Relaxed structures from a DFT study of an ordered monolayer of the sulfonic acid C8H18O3S (R-SO3H → RSO3* + ½ H2, R = octyl) on bare Ta(110)

They can include metastable forms, forms that only their symmetry keeps from distorting, and reference structures, such as a clean host or a free molecule. Many lattices were held, and may come from another functional. Learned potentials proposed many of the starting structures, and made any amorphous part.

A slab (16 C, 34 H, 6 O, 2 S and 20 Ta atoms), relaxed in rev-vdW-DF2 with the first 10 atoms held:
78
Lattice="6.6556 5.3786 0 -3.8032 2.6893 0 0 0 42" pbc="T T F"
Ta -1.902 1.345 1
Ta 0.951 1.345 1
Ta 0 4.034 1
Ta 2.852 4.034 1
Ta 1.902 6.723 1
Ta 0 0 3.329
Ta -0.951 2.689 3.329
Ta 1.902 2.689 3.329
Ta 0.951 5.379 3.329
Ta 3.803 5.379 3.329
Ta 0.946 1.329 5.626
Ta -0.002 4.028 5.63
Ta 2.858 4.047 5.633
Ta 1.911 6.744 5.626
Ta 4.746 6.713 5.636
Ta 1.902 2.658 7.897
Ta 0.911 5.449 7.909
Ta -0.939 2.643 7.972
Ta 3.833 5.387 8.073
Ta 2.853 8.062 8.071
O 1.764 2.867 10.118
O 0.692 5.094 10.066
O -0.682 3.037 10.166
O 3.567 5.47 10.242
O -3.544 2.506 10.266
S 0.606 3.69 10.54
S 3.241 6.649 11.117
H -1.121 1.191 11.618
O 2.108 6.448 11.995
C -2.002 1.497 12.199
C 0.739 3.746 12.307
H -1.958 2.583 12.37
H 1.784 4.059 12.454
H 0.628 2.701 12.636
H 3.654 2.994 12.579
H -1.23 4.333 13.01
C -0.187 4.692 13.056
H 4.429 5.025 13.288
C 4.514 6.101 13.507
H -0.002 0.704 13.858
H 3.593 6.413 14.029
C -0.928 0.965 14.408
C 0.293 4.754 14.509
H 1.302 5.208 14.519
H -0.859 2.046 14.643
H 0.43 3.722 14.881
H 3.149 3.878 15.245
H 2.158 2.419 15.405
C 3.192 2.801 15.493
H 1.865 7.158 15.476
C 5.681 5.549 15.712
H -2.652 2.976 16.11
H 4.729 5.759 16.239
C 0.197 0.473 16.645
H 0.196 1.554 16.893
C -0.119 5.295 16.928
H 0.936 5.619 16.997
H -0.111 4.209 17.15
H 3.073 6.646 17.687
H 2.862 4.409 17.811
H 1.814 2.995 17.946
C 3.03 7.724 17.936
C 2.871 3.319 18.005
H -1.519 2.575 18.358
H 5.865 5.188 18.452
C -2.483 2.692 18.89
H 1.249 1.072 19.159
C 3.408 3.053 19.412
H -0.262 4.653 19.545
H 0.618 6.178 19.499
H 4.29 6.154 19.928
C -2.475 1.847 20.163
H 2.359 4.679 20.425
H 1.518 3.117 20.498
C 2.513 3.594 20.525
H 3.24 7.348 20.726
H -1.647 2.13 20.832
H 2.945 3.406 21.52

A slab (16 C, 34 H, 6 O, 2 S and 20 Ta atoms), relaxed in rev-vdW-DF2 with the first 10 atoms held:
78
Lattice="6.6556 5.3786 0 -3.8032 2.6893 0 0 0 42" pbc="T T F"
Ta -1.902 1.345 1
Ta 0.951 1.345 1
Ta 0 4.034 1
Ta 2.852 4.034 1
Ta 1.902 6.723 1
Ta 0 0 3.329
Ta -0.951 2.689 3.329
Ta 1.902 2.689 3.329
Ta 0.951 5.379 3.329
Ta 3.803 5.379 3.329
Ta 2.839 4.022 5.602
Ta 0.017 4.057 5.599
Ta 4.752 6.72 5.645
Ta 0.947 1.336 5.665
Ta 1.902 6.741 5.682
Ta -0.869 2.697 7.806
Ta 3.722 5.331 7.821
Ta 1.897 2.748 8.039
Ta 0.914 5.359 8.041
Ta 0.006 0.075 8.084
O -2.034 2.447 9.677
O 3.623 5.647 10.124
O 2.1 2.557 10.181
O 0.738 5.567 10.251
O -0.588 0.562 10.373
S 4.732 6.547 10.507
S -0.465 5.092 11.007
O -0.291 3.774 11.584
H 2.935 4.51 11.953
H -2.496 2.742 12.091
C -2.221 1.684 12.203
C 3.054 3.507 12.384
H 3.538 6.5 12.512
H -0.128 1.842 12.7
H 2.068 3.184 12.765
H 1.294 6.458 13.031
C -1.063 1.524 13.183
C 4.141 3.402 13.448
H 5.709 5.847 13.48
H 0.494 5.027 13.703
H -1.487 3.441 14.059
C -1.337 2.402 14.408
H 3.6 5.243 14.467
C 3.784 4.181 14.715
H -2.293 2.097 14.879
H 0.714 2.738 15.01
H 2.824 3.799 15.118
H 2.025 7.12 15.386
C -0.234 2.384 15.464
H -0.042 1.346 15.796
C 4.858 4.091 15.8
H 1.204 5.721 16.084
H -0.77 4.291 16.336
C -0.585 3.252 16.673
H 4.349 5.967 16.751
C 4.522 4.914 17.043
H -1.548 2.903 17.098
H 1.43 3.634 17.369
H 3.561 4.56 17.465
H 2.753 7.925 17.713
C 0.471 3.257 17.777
H 0.671 2.218 18.102
C 5.598 4.861 18.127
H 1.983 6.497 18.412
H -0.137 5.137 18.651
C 0.065 4.102 18.985
H -1.624 1.337 19.079
H -0.895 3.723 19.384
C 5.234 5.669 19.373
H 2.079 4.492 19.731
H 4.285 5.283 19.789
H 0.613 0.655 20.072
C 1.11 4.113 20.099
C -0.343 0.257 20.454
H 1.281 3.099 20.495
H 2.695 7.295 20.798
H 0.799 4.753 20.94
H -0.629 0.858 21.331

A slab (16 C, 34 H, 6 O, 2 S and 20 Ta atoms), relaxed in rev-vdW-DF2 with the first 10 atoms held:
78
Lattice="6.6556 5.3786 0 -3.8032 2.6893 0 0 0 42" pbc="T T F"
Ta -1.902 1.345 1
Ta 0.951 1.345 1
Ta 0 4.034 1
Ta 2.852 4.034 1
Ta 1.902 6.723 1
Ta 0 0 3.329
Ta -0.951 2.689 3.329
Ta 1.902 2.689 3.329
Ta 0.951 5.379 3.329
Ta 3.803 5.379 3.329
Ta 0.947 1.331 5.594
Ta 0.004 4.044 5.614
Ta 2.858 4.05 5.662
Ta 1.9 6.722 5.657
Ta 4.753 6.714 5.668
Ta -0.007 0.031 7.86
Ta 1.911 2.606 7.913
Ta 0.982 5.349 7.876
Ta -0.963 2.761 7.977
Ta 3.8 5.402 8.064
O 5.371 5.562 9.811
O 2.266 5.21 9.89
O 2.041 2.762 10.057
O -1.002 2.595 10.166
S -0.914 1.264 10.836
S 2.389 3.993 10.817
O 3.685 3.924 11.449
O 0.361 0.992 11.451
H 0.211 4.334 11.608
H 3.564 6.844 11.691
C 1.159 4.076 12.1
C 4.538 6.619 12.146
H 1.102 3.023 12.429
H 4.54 5.579 12.5
H -1.637 3.237 12.824
H 1.653 6.04 12.841
C 1.531 5.019 13.235
C -1.746 2.229 13.252
H -0.775 1.943 13.692
H 2.499 4.715 13.671
H -0.531 5.213 13.849
H 2.851 7.818 13.866
C -2.823 2.251 14.339
C 0.451 5.016 14.318
H 0.379 4.005 14.765
H 3.759 6.63 14.81
H 1.281 1.615 14.942
H 4.563 4.364 14.961
C -2.574 3.305 15.417
C 0.704 6.046 15.417
H -1.582 3.139 15.877
H 1.697 5.867 15.871
H -0.834 0.788 16.043
H 2.446 3.521 16.053
C 0.157 0.625 16.507
C 3.44 3.353 16.51
H -0.412 5.035 16.968
H 2.959 7.69 16.974
H 0.423 2.68 17.134
H 3.722 5.401 17.147
C 0.384 1.674 17.595
C 3.679 4.393 17.604
H 1.377 1.516 18.056
H 4.674 4.227 18.058
H -1.678 1.813 18.215
H 1.621 4.546 18.239
C -0.69 1.654 18.683
C 2.613 4.377 18.699
H -0.73 0.644 19.13
H 2.569 3.367 19.144
H -0.443 3.712 19.379
H 2.888 6.431 19.396
C -0.475 2.687 19.788
C 2.846 5.407 19.804
H 0.477 2.515 20.317
H 3.799 5.222 20.327
H -1.285 2.65 20.533
H 2.04 5.378 20.555

A slab (8 C, 17 H, 3 O, 1 S and 12 Ta atoms), relaxed in rev-vdW-DF2 with the first 6 atoms held:
41
Lattice="4.754 2.6893 0 -3.8032 2.6893 0 0 0 42" pbc="T T F"
Ta -1.902 1.345 1
Ta 0.951 1.345 1
Ta 0 4.034 1
Ta 0 0 3.329
Ta -0.951 2.689 3.329
Ta 1.902 2.689 3.329
Ta -1.897 1.35 5.629
Ta -0.001 4.03 5.642
Ta 0.952 1.344 5.66
Ta -0.946 2.667 7.95
Ta 1.921 2.708 7.983
Ta 0.949 5.374 8.008
O 0.259 0.299 10.24
O 1.697 2.37 10.19
O -1.081 2.814 10.247
S 1.549 0.948 10.614
C 1.521 1.041 12.396
H 2.786 2.783 12.436
H 0.565 1.539 12.633
H -0.152 3.961 12.725
H -2.332 2.688 12.755
C 2.714 1.812 12.958
H -0.977 1.134 14.516
C 2.569 2.031 14.466
H 1.6 2.532 14.665
H 0.86 5.039 14.935
H -1.29 3.743 14.987
C 3.693 2.868 15.074
H -0.053 2.266 16.603
C 3.477 3.171 16.557
H 2.507 3.691 16.681
H 0.801 0.797 17.088
H 3.379 2.219 17.116
C -0.168 1.327 17.182
C -0.419 1.672 18.651
H -1.386 2.203 18.737
H 0.824 3.465 18.706
H -0.536 0.737 19.231
H 1.66 1.991 19.239
C 0.693 2.522 19.264
H 0.479 2.779 20.312

A slab (8 C, 17 H, 3 O, 1 S and 12 Ta atoms), relaxed in rev-vdW-DF2 with the first 6 atoms held:
41
Lattice="4.754 2.6893 0 -3.8032 2.6893 0 0 0 42" pbc="T T F"
Ta -1.902 1.345 1
Ta 0.951 1.345 1
Ta 0 4.034 1
Ta 0 0 3.329
Ta -0.951 2.689 3.329
Ta 1.902 2.689 3.329
Ta 0.951 1.345 5.631
Ta 0.001 4.035 5.635
Ta 2.851 4.034 5.657
Ta -0.011 0.015 7.94
Ta -0.954 2.691 7.998
Ta 1.899 2.683 7.999
O -1.212 2.404 10.237
O -3.675 2.6 10.202
O 2.083 3.031 10.234
S -2.512 1.777 10.609
C -2.538 1.804 12.392
H 0.061 4.337 12.401
H -1.641 1.254 12.725
H -2.412 2.869 12.652
H 0.892 2.828 12.783
C 0.919 3.919 12.96
H 2.429 1.427 14.505
C 0.786 4.235 14.451
H 4.645 2.644 14.595
H -0.56 2.616 14.972
H 1.651 3.817 15.003
C -0.51 3.719 15.075
C -0.656 4.104 16.546
H 0.987 1.285 16.612
H 3.196 2.519 16.638
H -1.988 2.495 17.113
H 0.214 3.718 17.114
C -1.947 3.601 17.189
C 1.704 1.323 18.654
H 1.725 2.427 18.724
H -0.471 1.148 18.752
H -1.222 3.657 19.226
C 0.422 0.789 19.292
H 1.35 5.065 19.268
H 0.328 1.102 20.343

A slab (8 C, 17 H, 3 O, 1 S and 12 Ta atoms), relaxed in rev-vdW-DF2 with the first 6 atoms held:
41
Lattice="4.754 2.6893 0 -3.8032 2.6893 0 0 0 42" pbc="T T F"
Ta -1.902 1.345 1
Ta 0.951 1.345 1
Ta 0 4.034 1
Ta 0 0 3.329
Ta -0.951 2.689 3.329
Ta 1.902 2.689 3.329
Ta 0.948 1.34 5.633
Ta 0.002 4.039 5.644
Ta 2.851 4.031 5.662
Ta -3.786 2.692 7.965
Ta -0.954 2.689 8.002
Ta 1.89 2.672 8.002
O -1.134 2.356 10.242
O 4.582 2.771 10.241
O 2.127 3.01 10.203
S 3.425 3.616 10.618
C 3.366 3.608 12.405
H -0.885 4.177 12.462
H -0.333 0.927 12.729
H -1.852 1.876 12.689
H 1.525 2.548 12.705
C 2.592 2.417 12.964
C 2.766 2.299 14.48
H -2.024 3.063 14.606
H -0.007 4.653 14.709
H 2.665 3.3 14.946
H 0.735 1.755 14.974
C 1.756 1.351 15.127
C -1.809 3.814 16.62
H 1.787 4.678 16.734
H -0.816 3.343 16.764
H 2.048 2.104 17.135
H -0.068 0.756 17.159
C -2.886 2.951 17.278
C -2.634 2.67 18.759
H -1.656 2.164 18.871
H 0.922 3.539 18.878
H 1.262 0.939 19.303
H 3.846 2.325 19.331
C 1.021 4.509 19.395
H 1.224 4.304 20.457

A slab (16 C, 34 H, 6 O, 2 S and 28 Ta atoms), relaxed in rev-vdW-DF2 with the first 14 atoms held:
86
Lattice="-9.5081 2.6893 0 -0.9508 -5.3786 0 0 0 42" pbc="T T F"
Ta -2.852 -4.034 1
Ta -9.508 -1.345 1
Ta -6.656 -1.345 1
Ta -3.803 -1.345 1
Ta -0.951 -1.345 1
Ta -7.606 1.345 1
Ta -4.754 1.345 1
Ta -7.606 -2.689 3.329
Ta -4.754 -2.689 3.329
Ta -1.902 -2.689 3.329
Ta -8.557 0 3.329
Ta -5.705 0 3.329
Ta -2.852 0 3.329
Ta 0 0 3.329
Ta -5.707 -4.031 5.641
Ta -2.868 -4.05 5.625
Ta -0.935 -1.329 5.623
Ta -7.593 1.346 5.636
Ta -9.5 -1.35 5.674
Ta -6.658 -1.349 5.661
Ta -3.816 -1.341 5.679
Ta -1.908 -2.684 7.709
Ta -7.586 -2.75 7.979
Ta -4.741 -2.735 8.024
Ta -5.714 0.04 7.986
Ta -0.006 -0.001 8.044
Ta -8.56 0.05 7.991
Ta -2.85 0.002 8.06
O -8.709 -0.282 10.156
O -5.626 -0.178 10.203
O -7.731 -2.549 10.314
O -4.544 -2.408 10.259
O -10.2 -2.298 10.264
O -3.146 -0.329 10.286
S -8.89 -1.687 10.635
S -4.446 -0.971 10.641
H -0.594 -2.365 11.979
H -5.258 1.087 12.295
C -8.949 -1.455 12.408
C -4.545 -0.946 12.42
H -5.457 -1.524 12.642
H -7.934 -1.101 12.661
H -3.675 -1.511 12.792
C -10.011 -0.415 12.794
H -1.488 -3.596 12.886
H -9.108 -2.446 12.864
C -4.625 0.48 12.967
H -3.62 0.94 12.952
H -1.223 -0.575 13.54
H -8.631 0.759 13.966
C -9.646 0.326 14.083
H -6.874 -2.843 14.227
C -1.12 -1.24 14.421
H -6.217 0.031 14.358
C -5.215 0.504 14.379
H -2.125 -1.672 14.597
C -6.297 -3.461 14.943
H -9.578 -0.38 14.933
H -5.296 -2.994 15.013
H -2.754 -4.01 15.096
H -4.604 -0.116 15.062
H -10.157 -2.675 15.461
C -0.704 -0.416 15.64
C -2.633 -4.669 15.979
H -7.727 -1.392 16.105
H -2.683 0.277 16.174
H -7.023 1.474 16.234
C -6.984 -3.413 16.308
H -0.596 -1.081 16.518
H -3.351 -2.05 16.649
C -7.165 -1.994 16.847
H -6.175 -1.505 16.941
H -1.209 -3.397 16.99
H -5.453 1.365 17.035
C -2.208 -3.831 17.184
C -3.198 -2.714 17.517
H -4.182 -3.127 17.794
H -8.63 0.106 17.996
H -2.084 -4.492 18.062
H -8.879 -2.424 18.09
C -7.89 -1.938 18.191
H -2.846 -2.094 18.356
C -8.065 -0.513 18.714
H -7.331 -2.539 18.932
H -7.09 -0.024 18.869
H -8.607 -0.493 19.672

A slab (16 C, 34 H, 6 O, 2 S and 28 Ta atoms), relaxed in rev-vdW-DF2 with the first 14 atoms held:
86
Lattice="8.5572 8.0679 0 -3.8032 2.6893 0 0 0 42" pbc="T T F"
Ta -1.902 1.345 1
Ta 0.951 1.345 1
Ta 0 4.034 1
Ta 2.852 4.034 1
Ta 1.902 6.723 1
Ta 4.754 6.723 1
Ta 3.803 9.412 1
Ta 0 0 3.329
Ta -0.951 2.689 3.329
Ta 1.902 2.689 3.329
Ta 0.951 5.379 3.329
Ta 3.803 5.379 3.329
Ta 2.852 8.068 3.329
Ta 5.705 8.068 3.329
Ta 0.958 1.337 5.63
Ta 0.005 4.04 5.615
Ta 1.902 6.725 5.622
Ta 4.757 6.724 5.64
Ta 6.648 9.401 5.623
Ta 2.848 4.031 5.673
Ta 3.811 9.422 5.677
Ta -0.952 2.687 7.773
Ta 0.927 5.388 7.936
Ta 3.805 5.384 7.989
Ta 2.84 8.067 7.973
Ta 5.704 8.091 7.972
Ta 1.871 2.637 8.075
Ta -3.751 2.731 8.088
O 2.092 3.084 10.223
O 1.069 5.338 10.15
O 5.828 7.93 10.219
O 3.034 8.363 10.211
O 3.521 5.145 10.31
O 4.483 10.419 10.273
S 2.214 4.52 10.621
S 6.985 7.096 10.627
H -0.148 4.314 12.068
H 0.644 2.77 12.375
C 1.981 4.467 12.39
H 4.791 6.901 12.422
C 6.944 7.067 12.411
H 5.633 5.366 12.612
C 0.622 3.827 12.694
H 2.039 5.515 12.73
H 7.04 8.123 12.718
H 4.047 9.211 12.728
H 2.829 3.905 12.815
C 5.656 6.426 12.922
H -1.9 3.849 13.761
H -1.173 2.276 14.089
C 0.223 3.925 14.166
C -1.167 3.336 14.413
H 3.361 6.418 14.417
C 5.514 6.543 14.442
H 0.234 4.986 14.49
H 4.173 4.863 14.639
H 5.557 7.611 14.737
H 0.967 3.407 14.802
C 4.208 5.929 14.94
H 6.374 6.053 14.941
H 0.056 0.688 15.451
H 5.52 9.857 15.762
C -1.624 3.425 15.868
C -3.021 2.846 16.097
H -1.609 4.484 16.195
H 1.827 5.87 16.309
C 3.98 6.029 16.447
H -0.898 2.899 16.518
H 2.652 4.329 16.565
H 3.997 7.092 16.756
C 2.656 5.394 16.872
H 4.816 5.542 16.985
H 6.732 8.236 17.141
H 3.649 9.338 17.49
C -3.485 2.923 17.552
C 7.479 7.717 17.765
H 0.334 1.29 17.882
H -2.757 2.394 18.194
H 0.198 5.256 18.209
C 2.364 5.486 18.368
H 1.072 3.734 18.493
C 1.049 4.806 18.749
H 2.338 6.55 18.671
H 7.158 7.8 18.815
H 3.197 5.029 18.932
H 0.844 4.889 19.828

A slab (16 C, 34 H, 6 O, 2 S and 28 Ta atoms), relaxed in rev-vdW-DF2 with the first 14 atoms held:
86
Lattice="0 8.0679 0 -6.6556 2.6893 0 0 0 42" pbc="T T F"
Ta -1.902 1.345 1
Ta -5.705 4.034 1
Ta -2.852 4.034 1
Ta 0 4.034 1
Ta -3.803 6.723 1
Ta -0.951 6.723 1
Ta -4.754 9.412 1
Ta 0 0 3.329
Ta -3.803 2.689 3.329
Ta -0.951 2.689 3.329
Ta -4.754 5.379 3.329
Ta -1.902 5.379 3.329
Ta -5.705 8.068 3.329
Ta -2.852 8.068 3.329
Ta -1.905 1.352 5.617
Ta -5.688 4.044 5.627
Ta -0.972 6.712 5.627
Ta -4.751 9.41 5.638
Ta -2.847 4.034 5.67
Ta -6.653 6.725 5.674
Ta -3.809 6.719 5.663
Ta -6.648 10.75 7.766
Ta -0.939 2.604 8.017
Ta -3.816 2.692 8.037
Ta -1.867 5.324 8.021
Ta -4.77 5.402 8
Ta -5.735 8.145 8.027
Ta -2.846 8.101 7.958
O -3.089 7.798 10.099
O -3.552 2.98 10.235
O -1.095 2.644 10.259
O -1.973 4.944 10.287
O -4.576 5.787 10.269
O -5.536 8.047 10.318
S -4.352 7.211 10.637
S -2.226 3.524 10.654
H -2.041 6.501 12.214
H -2.135 8.249 12.233
C -2.298 3.462 12.444
C -4.051 7.279 12.413
H -2.732 2.474 12.675
H -0.246 2.89 12.651
H -3.025 4.237 12.739
C -2.55 7.345 12.71
H -0.52 4.632 12.8
H -4.535 6.388 12.842
H -4.584 8.178 12.767
C -0.927 3.645 13.082
H -0.185 6.717 13.853
H -0.375 0.397 13.974
C -2.219 7.358 14.203
C -0.711 7.509 14.423
C -0.959 3.499 14.608
H -5.578 5.496 14.728
H -2.578 6.428 14.686
H -2.752 8.19 14.706
H -1.419 2.529 14.879
H -5.758 7.245 14.918
H -1.605 4.282 15.052
C -6.21 6.275 15.202
H -4.912 9.477 15.479
H -5.077 3.163 15.624
C -0.276 7.451 15.886
C -5.417 2.204 16.064
H -0.615 6.496 16.335
H -0.783 8.252 16.46
H -4.071 5.426 16.711
C -6.118 6.119 16.719
H -4.24 7.178 16.855
H -6.552 5.147 17.025
H -2.926 1.433 17.128
H -0.075 4.209 17.213
C -4.671 6.218 17.204
H -3.074 3.199 17.273
C -4.959 2.123 17.521
C -3.443 2.24 17.676
H -5.305 9.235 17.956
H -5.457 2.92 18.104
H -3.133 2.18 18.731
H -2.42 5.424 18.686
C -4.49 6.115 18.717
H -2.595 7.191 18.801
H -4.907 5.154 19.073
C -3.024 6.231 19.135
H -5.084 6.906 19.21
H -2.904 6.172 20.227
